DFT results

[PET-MAD-S 1.6 (machine-learned potential)] MoNb2Ta [Immm, no. 71]: V/N = 17.6 Å^3/atom
[DFT (r2SCAN)] SnHgS [Pmn2_1, no. 31]: incompressibility = 16 GPa
[DFT-PBEsol] CaSrCs2Cl6 [Fm-3m, no. 225]: ΔEf = -2.33 eV per atom
[hybrid DFT (HSE06)] VGeO4 [I-4, no. 82]: maximum local spin moment = 0.798 Bohr magnetons
[DFT (r2SCAN)] SnCoNa2I6 [R3, no. 146] (remark: doubtful; without LO-TO splitting): highest optical phonon frequency at Γ = 144 1/cm
[optB86b-vdW] GaInI6 [C2, no. 5]: calculated band gap = 1.14 eV
[OFR2] BaCu4As2 [Cmmm], at 5 GPa: electronic density of states near the Fermi level (within about 0.2 eV) = 0.383 states/eV per atom
[HSE06+BSE] SrZnOTe [P63mc], -0.75% biaxial strain in the (10-10) plane: n at 589 nm including e–h interaction = 2.735
[BLYP] Ag3SO4F [P-43m, no. 215]: ΔEf = -0.86 eV per atom
[r2SCAN+rVV10] Cs2KNaOAt2 [Immm]: CBM effective mass = 0.30 m₀
[mBEEF] Ba2HfSe4 [I4/mmm], +0.5% biaxial strain in the (001) plane: strain energy = 0.419 meV per atom, average of the two in-plane principal stresses (tension taken as positive) = 0.524 GPa
[PBEsol+D3(BJ)] LuZnRbBr6 [P312, no. 149]: CBM effective mass = 0.52 m₀
[HISS] GaPt3 [Pm-3m, no. 221], cell parameters taken from Pt3Sn: calculated band gap = 0.00 eV
[DFT (LDA)] Ir2Ag [I4/mmm]: electronic density of states near the Fermi level (within about 0.2 eV) = 0.880 states/eV per atom, mean magnitude of the group velocity on the Fermi surface = 3.718 10⁵ m/s
[r2SCAN+rVV10] NiAs-type CrSe (remark: not the ground state): ΔEf = -0.68 eV per atom
[DFT (r2SCAN)] AlSc3O6 [P-3m1, no. 164]: hole conductivity effective mass (directional harmonic mean) = 0.952 m₀